Simulation summary

formula & case & theory & remark & optical refractive index & optical birefringence & observed \\
\hline
antifluorite Mg$_{2}$Si & with r2SCAN cell and atomic positions & DFT (PBEsol) & on the structure from r²SCAN, of the electrons alone, at long wavelengths & 3.95 & 0.000 & refractive index 4 (at 550 nm, approximate value) \\